{"compound": "VBr3", "space_group": "C2/m, #12", "system": "u: 5.4, double counting: following, kelvin: 600", "method": "PBEsol+DMFT at 600 K with U = 5.4 eV, paramagnetic", "energy gap from paramagnetic DMFT [eV]": 0.4, "largest persistent on-site moment along one axis in the paramagnetic DMFT solution [Bohr magnetons]": 2.1, "largest unscreened (instantaneous) local moment along one axis within DMFT [Bohr magnetons]": 2.32}
{"compound": "Fe3B2", "space_group": "P4/mbm, #127", "system": "double counting: fixed, kelvin: 600", "method": "PBEsol+DMFT at 600 K with a fixed double counting, paramagnetic", "energy gap from paramagnetic DMFT [eV]": 0.0, "DMFT mass enhancement 1/Z": 3.2, "electronic specific heat coefficient γ per formula unit from dynamical mean-field theory [mJ/(mol K²)]": 90.3, "largest persistent on-site moment along one axis in the paramagnetic DMFT solution [Bohr magnetons]": 1.4, "largest unscreened (instantaneous) local moment along one axis within DMFT [Bohr magnetons]": 2.15}
{"compound": "FeBe3", "space_group": "R-3m, #166", "system": "double counting: fixed, kelvin: 600", "method": "PBEsol+DMFT at 600 K with a fixed double counting, paramagnetic", "energy gap from paramagnetic DMFT [eV]": 0.0, "DMFT mass enhancement 1/Z": 1.7, "electronic specific heat coefficient γ per formula unit from dynamical mean-field theory [mJ/(mol K²)]": 9.7, "largest persistent on-site moment along one axis in the paramagnetic DMFT solution [Bohr magnetons]": 0.8, "largest unscreened (instantaneous) local moment along one axis within DMFT [Bohr magnetons]": 1.68}
{"compound": "MnPtSi", "space_group": "Pnma, #62", "system": "double counting: fixed, kelvin: 600", "method": "PBEsol+DMFT at 600 K with a fixed double counting, paramagnetic", "energy gap from paramagnetic DMFT [eV]": 0.0, "largest persistent on-site moment along one axis in the paramagnetic DMFT solution [Bohr magnetons]": 3.3, "largest unscreened (instantaneous) local moment along one axis within DMFT [Bohr magnetons]": 3.51}